## fragmentation of an isolated HfCl4(NH3) molecule into HfCl4⁻ and NH3 upon electron attachment
PBE0-D3(BJ)//ωB97X-D3(BJ) results
remark: not checked against measurements
thermochemical threshold energy at 0 K: -0.17 eV

## the gas-phase dissociative ionization e⁻ + W(OMe) → W⁺ + OCH3 + 2 e⁻
PBE0-D3(BJ)//ωB97X-D3(BJ) results
remark: not checked against measurements; a ground state's spin is unsure
thermochemical threshold energy at 0 K: 11.36 eV